| Formula | Space group | System | Method | Volume [Å³/atom] |
|---|---|---|---|---|
| HfTiIr₂ | Pmma, No. 51 | periodic 2/2 multilayer | GGA-PBEsol | 16 |
| MoWAl10 | P312 | 1 + 1 superlattice | PET-OMat-S (machine-learned potential) | 15 |